{"formula": "Mn3La2CaO9", "sg": "P-3c1", "xc": "r2SCAN+U", "electrons per atom (filled shells, La 5d)": 1.2, "band centre from the Fermi level (filled shells, La 5d) [eV]": -4.24, "electrons per atom (filled shells, La 4f)": 0.2, "band centre from the Fermi level (filled shells, La 4f) [eV]": -3.31, "electrons per atom (filled shells, Mn 3d)": 4.9, "band centre from the Fermi level (filled shells, Mn 3d) [eV]": -4.55}
{"formula": "Ti10Ge6C", "sg": "P-31m", "xc": "r2SCAN", "electrons per atom (filled shells, Ti 3d)": 2.9, "band centre from the Fermi level (filled shells, Ti 3d) [eV]": -1.74, "electrons per atom (filled shells, Ge 4s)": 1.4, "band centre from the Fermi level (filled shells, Ge 4s) [eV]": -9.11, "electrons per atom (filled shells, Ge 4p)": 3.2, "band centre from the Fermi level (filled shells, Ge 4p) [eV]": -3.06}
{"formula": "Rb2AgHgCl6", "sg": "P21/c", "xc": "r2SCAN+rVV10", "electrons per atom (filled shells, Cl 3p)": 5.6, "band centre from the valence band top (filled shells, Cl 3p) [eV]": -2.25}
{"formula": "Zn3Y2Ge", "sg": "Fmmm", "xc": "r2SCAN", "electrons per atom (filled shells, Ge 4p)": 3.6, "band centre from the Fermi level (filled shells, Ge 4p) [eV]": -2.76}
{"formula": "RhV3Ta2", "sg": "P6_3/mmc", "xc": "r2SCAN", "electrons per atom (filled shells, Ta 5d)": 4.0, "band centre from the Fermi level (filled shells, Ta 5d) [eV]": -2.10, "electrons per atom (filled shells, V 3d)": 4.0, "band centre from the Fermi level (filled shells, V 3d) [eV]": -1.74, "electrons per atom (filled shells, Rh 4d)": 8.1, "band centre from the Fermi level (filled shells, Rh 4d) [eV]": -3.73}
{"formula": "AlRhCoMn", "sg": "F-43m", "xc": "r2SCAN", "electrons per atom (filled shells, Mn 3d)": 5.6, "band centre from the Fermi level (filled shells, Mn 3d) [eV]": -2.90, "electrons per atom (filled shells, Co 3d)": 7.9, "band centre from the Fermi level (filled shells, Co 3d) [eV]": -2.14, "electrons per atom (filled shells, Rh 4d)": 8.5, "band centre from the Fermi level (filled shells, Rh 4d) [eV]": -3.23}
{"formula": "NbAgS3", "sg": "Cmcm", "xc": "r2SCAN", "electrons per atom (filled shells, Ag 4d)": 9.8, "band centre from the Fermi level (filled shells, Ag 4d) [eV]": -3.82, "electrons per atom (filled shells, Nb 4d)": 3.8, "electrons per atom (filled shells, S 3p)": 4.5, "band centre from the Fermi level (filled shells, S 3p) [eV]": -3.71}
{"formula": "perovskite cadmium hafnate", "xc": "r2SCAN", "electrons per atom (filled shells, Cd 4d)": 10, "band centre from the valence band top (filled shells, Cd 4d) [eV]": -6.30, "electrons per atom (filled shells, Hf 5d)": 1.7, "band centre from the valence band top (filled shells, Hf 5d) [eV]": -2.97, "electrons per atom (filled shells, O 2p)": 5.1, "band centre from the valence band top (filled shells, O 2p) [eV]": -1.82}
{"formula": "CH7N3O4S", "sg": "P21/c", "xc": "r2SCAN+rVV10", "electrons per atom (filled shells, C 2p)": 1.8, "band centre from the valence band top (filled shells, C 2p) [eV]": -5.84, "electrons per atom (filled shells, H 1s)": 0.5, "band centre from the valence band top (filled shells, H 1s) [eV]": -7.31, "electrons per atom (filled shells, O 2p)": 4.9, "band centre from the valence band top (filled shells, O 2p) [eV]": -2.99}
{"formula": "Sr2Ag3ZnAl4", "sg": "P-4m2", "xc": "r2SCAN", "electrons per atom (filled shells, Ag 4d)": 9.8, "band centre from the Fermi level (filled shells, Ag 4d) [eV]": -5.51, "electrons per atom (filled shells, Zn 3d)": 10, "band centre from the Fermi level (filled shells, Zn 3d) [eV]": -7.46, "electrons per atom (filled shells, Al 3p)": 2.7, "band centre from the Fermi level (filled shells, Al 3p) [eV]": -2.33}
{"formula": "Cs3KH4", "sg": "Cmmm", "xc": "r2SCAN+rVV10", "electrons per atom (filled shells, Cs 5p)": 6.0, "band centre from the valence band top (filled shells, Cs 5p) [eV]": -8.45, "electrons per atom (filled shells, K 3p)": 6.0, "band centre from the valence band top (filled shells, K 3p) [eV]": -13.64, "electrons per atom (filled shells, H 1s)": 1.6, "band centre from the valence band top (filled shells, H 1s) [eV]": -0.75}
{"formula": "Y6AgSi2S14", "sg": "P1", "xc": "r2SCAN", "electrons per atom (filled shells, Ag 4d)": 9.6, "band centre from the valence band top (filled shells, Ag 4d) [eV]": -4.19, "electrons per atom (filled shells, Y 4d)": 1.7, "electrons per atom (filled shells, Si 3p)": 2.2, "electrons per atom (filled shells, S 3p)": 4.7, "band centre from the valence band top (filled shells, S 3p) [eV]": -2.71}
{"formula": "Y4GaTeS2", "sg": "P2/m", "xc": "r2SCAN", "electrons per atom (filled shells, Te 5s)": 1.6, "band centre from the Fermi level (filled shells, Te 5s) [eV]": -12.63, "electrons per atom (filled shells, Te 5p)": 4.5, "band centre from the Fermi level (filled shells, Te 5p) [eV]": -4.21, "electrons per atom (filled shells, S 3p)": 4.7, "band centre from the Fermi level (filled shells, S 3p) [eV]": -5.14}
{"formula": "Hf3Ti2Ge3", "sg": "P63/mcm", "xc": "r2SCAN", "electrons per atom (filled shells, Hf 5d)": 3.1, "band centre from the Fermi level (filled shells, Hf 5d) [eV]": -2.28, "electrons per atom (filled shells, Ti 3d)": 3.0, "band centre from the Fermi level (filled shells, Ti 3d) [eV]": -1.55, "electrons per atom (filled shells, Ge 4s)": 1.3, "band centre from the Fermi level (filled shells, Ge 4s) [eV]": -9.35}
{"formula": "AmTl5S4", "sg": "C2/m", "xc": "r2SCAN+rVV10", "electrons per atom (filled shells, S 3p)": 4.6, "band centre from the Fermi level (filled shells, S 3p) [eV]": -2.51}
{"formula": "RuK2Cs2O4", "sg": "C2/m", "xc": "r2SCAN", "electrons per atom (filled shells, Cs 5p)": 5.9, "band centre from the valence band top (filled shells, Cs 5p) [eV]": -8.62, "electrons per atom (filled shells, K 3p)": 5.9, "band centre from the valence band top (filled shells, K 3p) [eV]": -13.91, "electrons per atom (filled shells, Ru 4d)": 6.0, "band centre from the valence band top (filled shells, Ru 4d) [eV]": -3.16}
{"formula": "SnRhSc", "sg": "P-62m", "xc": "r2SCAN", "electrons per atom (filled shells, Sc 3d)": 1.8, "band centre from the Fermi level (filled shells, Sc 3d) [eV]": -1.98, "electrons per atom (filled shells, Rh 4d)": 8.5, "band centre from the Fermi level (filled shells, Rh 4d) [eV]": -2.37, "electrons per atom (filled shells, Sn 5s)": 1.4, "band centre from the Fermi level (filled shells, Sn 5s) [eV]": -7.89}
{"formula": "Ti2Sr2BaO7", "sg": "I4/mmm", "xc": "r2SCAN", "electrons per atom (filled shells, Ba 5p)": 5.9, "band centre from the valence band top (filled shells, Ba 5p) [eV]": -10.04, "electrons per atom (filled shells, Ti 3d)": 2.0, "band centre from the valence band top (filled shells, Ti 3d) [eV]": -3.01, "electrons per atom (filled shells, O 2p)": 5.1, "band centre from the valence band top (filled shells, O 2p) [eV]": -1.94}
{"formula": "Mo4Bi2SrO16", "sg": "C2/c", "xc": "r2SCAN", "electrons per atom (filled shells, O 2p)": 4.8, "band centre from the valence band top (filled shells, O 2p) [eV]": -2.45}
{"formula": "Bi12Ni4Ca", "sg": "Im-3", "xc": "r2SCAN+rVV10", "electrons per atom (filled shells, Ni 3d)": 8.9, "band centre from the Fermi level (filled shells, Ni 3d) [eV]": -2.10, "electrons per atom (filled shells, Bi 6s)": 1.9, "band centre from the Fermi level (filled shells, Bi 6s) [eV]": -11.10, "electrons per atom (filled shells, Bi 6p)": 3.3, "band centre from the Fermi level (filled shells, Bi 6p) [eV]": -3.05}
{"formula": "Ga2Pt6B", "sg": "Fm-3m", "xc": "r2SCAN", "electrons per atom (filled shells, Pt 5d)": 9.0, "band centre from the Fermi level (filled shells, Pt 5d) [eV]": -4.18, "electrons per atom (filled shells, Ga 4s)": 1.2, "band centre from the Fermi level (filled shells, Ga 4s) [eV]": -7.81, "electrons per atom (filled shells, Ga 4p)": 2.1, "band centre from the Fermi level (filled shells, Ga 4p) [eV]": -5.29}
{"formula": "AgC2O2", "sg": "P2_1/c", "xc": "r2SCAN+rVV10", "electrons per atom (filled shells, Ag 4d)": 9.9, "band centre from the valence band top (filled shells, Ag 4d) [eV]": -1.91, "electrons per atom (filled shells, C 2p)": 2.2, "band centre from the valence band top (filled shells, C 2p) [eV]": -6.49, "electrons per atom (filled shells, O 2p)": 4.7, "band centre from the valence band top (filled shells, O 2p) [eV]": -4.86}
{"formula": "In3AcY2Te6", "sg": "C2/m", "xc": "r2SCAN+rVV10", "electrons per atom (filled shells, Y 4d)": 1.8, "electrons per atom (filled shells, In 5s)": 1.9, "band centre from the valence band top (filled shells, In 5s) [eV]": -4.15, "electrons per atom (filled shells, In 5p)": 1.1, "electrons per atom (filled shells, Ac 6d)": 1.9, "electrons per atom (filled shells, Ac 5f)": 0.4}
{"formula": "Eu2Mo2O7", "sg": "R-3m", "xc": "r2SCAN+U", "electrons per atom (filled shells, Eu 5d)": 1.0, "band centre from the Fermi level (filled shells, Eu 5d) [eV]": -4.34, "electrons per atom (filled shells, Eu 4f)": 6.4, "band centre from the Fermi level (filled shells, Eu 4f) [eV]": -1.15, "electrons per atom (filled shells, Mo 4d)": 3.6, "band centre from the Fermi level (filled shells, Mo 4d) [eV]": -4.32}